Calculated properties

RuIrNiCu (Pmm2), (110) surface, 8.7 Å film
functional: PBEsol
calculated band gap: 0.00 eV

Cd<sub>2</sub>SSe (11-20) (P3m1), film thickness 4.2 Å
functional: HSE06
E<sub>vac</sub> − E<sub>VBM</sub>: 6.60 eV